First-principles data

[HSE06 with r2SCAN's spin-orbit shift] HfSeS/WS2 heterobilayer: theoretical band gap Eg of the bottom layer = 2.044 eV, theoretical band gap Eg of the top layer = 1.411 eV
[HSE06 with r2SCAN's spin-orbit shift] WTeSe/Mo0.5W0.5S2 heterobilayer: theoretical band gap Eg of the bottom layer = 2.051 eV, theoretical band gap Eg of the top layer = 1.493 eV
[HSE06 with r2SCAN's spin-orbit shift] Mo0.25W0.75Te2/MoTe2 heterobilayer: theoretical band gap Eg of the bottom layer = 1.367 eV, theoretical band gap Eg of the top layer = 1.223 eV
[HSE06 with r2SCAN's spin-orbit shift] SbI3 on BiOBr: theoretical band gap Eg of the bottom layer = 3.083 eV, theoretical band gap Eg of the top layer = 2.416 eV
[HSE06 with r2SCAN's spin-orbit shift] PtSTe/Mo0.5W0.5S2 heterobilayer: theoretical band gap Eg of the bottom layer = 2.051 eV, theoretical band gap Eg of the top layer = 1.230 eV
[HSE06 with r2SCAN's spin-orbit shift] MoTeS/WTeS heterobilayer: theoretical band gap Eg of the bottom layer = 1.649 eV, theoretical band gap Eg of the top layer = 1.490 eV
[HSE06 with r2SCAN's spin-orbit shift] Mo0.25W0.75Te2/BiOBr heterobilayer (remark: unreliable, as it has next to no gap): theoretical band gap Eg of the bottom layer = 3.083 eV, theoretical band gap Eg of the top layer = 1.223 eV
[HSE06 with r2SCAN's spin-orbit shift] MoTe2 on ZrS3: theoretical band gap Eg of the bottom layer = 2.013 eV, theoretical band gap Eg of the top layer = 1.367 eV
[HSE06 with r2SCAN's spin-orbit shift] WSTe on PtS2 (remark: unreliable, as it has next to no gap): theoretical band gap Eg of the bottom layer = 2.621 eV, theoretical band gap Eg of the top layer = 1.649 eV
[HSE06 with r2SCAN's spin-orbit shift] PdS2/HfSSe heterobilayer: theoretical band gap Eg of the bottom layer = 1.411 eV, theoretical band gap Eg of the top layer = 2.214 eV
[HSE06 with r2SCAN's spin-orbit shift] Cu2WS4/InSe heterobilayer: theoretical band gap Eg of the bottom layer = 2.388 eV, theoretical band gap Eg of the top layer = 2.485 eV
[HSE06 with r2SCAN's spin-orbit shift] MgAl2S4/HfNBr heterobilayer: theoretical band gap Eg of the bottom layer = 2.972 eV, theoretical band gap Eg of the top layer = 3.018 eV
[HSE06 with r2SCAN's spin-orbit shift] Mo0.75W0.25Se2/HfSe2 heterobilayer: theoretical band gap Eg of the bottom layer = 1.132 eV, theoretical band gap Eg of the top layer = 1.776 eV
[HSE06 with r2SCAN's spin-orbit shift] HfSeS/MoSSe heterobilayer: theoretical band gap Eg of the bottom layer = 1.938 eV, theoretical band gap Eg of the top layer = 1.411 eV
[HSE06 with r2SCAN's spin-orbit shift] MoSeS on MoSe2: theoretical band gap Eg of the bottom layer = 1.795 eV, theoretical band gap Eg of the top layer = 1.938 eV
[HSE06 with r2SCAN's spin-orbit shift] WSeS/ZrSe3 heterobilayer: theoretical band gap Eg of the bottom layer = 1.222 eV, theoretical band gap Eg of the top layer = 1.904 eV
[HSE06 with r2SCAN's spin-orbit shift] Mo0.5W0.5Se2/MoSSe heterobilayer: theoretical band gap Eg of the bottom layer = 1.938 eV, theoretical band gap Eg of the top layer = 1.759 eV
[HSE06 with r2SCAN's spin-orbit shift] HfSeS/Mo0.75W0.25Te2 heterobilayer: theoretical band gap Eg of the bottom layer = 1.328 eV, theoretical band gap Eg of the top layer = 1.411 eV
[HSE06 with r2SCAN's spin-orbit shift] SnSe2 on Mo0.5W0.5Te2 (remark: unreliable, as it has next to no gap): theoretical band gap Eg of the bottom layer = 1.286 eV, theoretical band gap Eg of the top layer = 1.452 eV
[HSE06 with r2SCAN's spin-orbit shift] Mo0.25W0.75Te2/WSeS heterobilayer: theoretical band gap Eg of the bottom layer = 1.904 eV, theoretical band gap Eg of the top layer = 1.223 eV
[HSE06 with r2SCAN's spin-orbit shift] MoO3/PtO2 heterobilayer: theoretical band gap Eg of the bottom layer = 3.429 eV, theoretical band gap Eg of the top layer = 3.037 eV
[HSE06 with r2SCAN's spin-orbit shift] Mo0.25W0.75Se2/HfSe2 heterobilayer: theoretical band gap Eg of the bottom layer = 1.132 eV, theoretical band gap Eg of the top layer = 1.741 eV
[HSE06 with r2SCAN's spin-orbit shift] GaTe on ZrS3: theoretical band gap Eg of the bottom layer = 2.013 eV, theoretical band gap Eg of the top layer = 2.105 eV
[HSE06 with r2SCAN's spin-orbit shift] WSeTe/PdSe2 heterobilayer: theoretical band gap Eg of the bottom layer = 2.252 eV, theoretical band gap Eg of the top layer = 1.493 eV
[HSE06 with r2SCAN's spin-orbit shift] Mo0.25W0.75S2/ZrS2 heterobilayer: theoretical band gap Eg of the bottom layer = 1.981 eV, theoretical band gap Eg of the top layer = 2.048 eV
[HSE06 with r2SCAN's spin-orbit shift] GaS on ZrSSe: theoretical band gap Eg of the bottom layer = 1.376 eV, theoretical band gap Eg of the top layer = 3.297 eV
[HSE06 with r2SCAN's spin-orbit shift] Mo0.25W0.75Se2/MoSeTe heterobilayer: theoretical band gap Eg of the bottom layer = 1.592 eV, theoretical band gap Eg of the top layer = 1.741 eV
[HSE06 with r2SCAN's spin-orbit shift] PtSeTe/WSi2N4 heterobilayer: theoretical band gap Eg of the bottom layer = 2.730 eV, theoretical band gap Eg of the top layer = 1.131 eV
[HSE06 with r2SCAN's spin-orbit shift] PtSTe on HfS2 (remark: unreliable, as it has next to no gap): theoretical band gap Eg of the bottom layer = 2.007 eV, theoretical band gap Eg of the top layer = 1.230 eV
[HSE06 with r2SCAN's spin-orbit shift] MoSSe/WTeSe heterobilayer: theoretical band gap Eg of the bottom layer = 1.493 eV, theoretical band gap Eg of the top layer = 1.938 eV
[HSE06 with r2SCAN's spin-orbit shift] HfNI on ZrS3: theoretical band gap Eg of the bottom layer = 2.013 eV, theoretical band gap Eg of the top layer = 1.367 eV
[HSE06 with r2SCAN's spin-orbit shift] In2Se3-tet/PtSeTe heterobilayer: theoretical band gap Eg of the bottom layer = 1.131 eV, theoretical band gap Eg of the top layer = 1.504 eV